## α-cristobalite SiO$_{2}$(101) with a single-silanol density of 4.9 nm⁻², band of the bend of OH bonded to Hf (the higher in wavenumber of 2 such; one mode per cell) at the reacting site after the step Hf-O-H* + SiMe3(NMe2) → Hf-O-SiMe3* + HNMe2 (earlier: HfCl4 binds at O-H and loses Cl as HCl, then H2O replaces the grafted group's Cl with OH, releasing HCl (three times)), 1.6 nm² cell
GGA-PBEsol results
remark: not checked against measurements; another conformer than in r2SCAN+rVV10; a dipole slope is far from the other methods'; the product may have lower forms; less sure, as it couples to atoms that were held; rough, from few k-points
IR intensity per cell summed over both in-plane directions: 160 km/mol

## β-Si3N4(0001) with 6.0 NH2 and 6.0 NH per nm², band of the umbrella of CH3 bonded to N (4 modes per cell) at the reacting site before the step N-Hf(NH2)(NMe2)2* + NH3 → N-Hf(NH2)2(NMe2)* + HNMe2 (earlier: Hf(NMe2)4 binds at N-H and loses NMe2 as HNMe2, then NH3 replaces the grafted group's NMe2 with NH2, releasing HNMe2), 1.5 nm² cell
GGA-PBEsol results
remark: not checked against measurements; rough, from few k-points
IR intensity per cell summed over both in-plane directions: 4.5 km/mol

## clean Ir(111) surface, band of the antisymmetric deformation of CH3 bonded to Si (6 modes per cell) at the reacting site before the step Cl* + SiMe3* → SiMe3Cl (earlier: SiMe3Cl dissociates at its bond to Cl), 1.0 nm² cell
rev-vdW-DF2 results
remark: not checked against measurements
infrared intensity per cell for polarization perpendicular to the surface: 2.2 km/mol

## surface-hydroxylated α-Al$_{2}$O$_{3}$(0001) with bridge-bonded OH at an areal density of 15.3 nm⁻², band of the bend of OH bonded to two Al (mixed with the wag of CH2 bonded to C and Ru; the 2nd highest in wavenumber of 3 such; one mode per cell) at the reacting site after the step Ru(dmbd)(CO)3 → Ru(dmbd)(CO)2* + CO (dmbd = 2,3-dimethylbutadiene), 1.4 nm² cell
GGA-PBEsol results
remark: not checked against measurements; the product may have lower forms
infrared intensity per cell for polarization perpendicular to the surface: 1.7 km/mol